Q: What does DFT (r2SCAN) give for UCu2Si2 (space group I4/mmm)?
A: The number of 6d electrons per uranium atom in filled states is 2.9, the U 6d-band center vs. EF (occupied states) is -3.43 eV, the number of 5f electrons per uranium atom in filled states is 3.0, the U 5f-band center vs. EF (occupied states) is -0.59 eV, the number of 3d electrons per copper atom in filled states is 9.7 and the Cu 3d-band center vs. EF (occupied states) is -3.93 eV.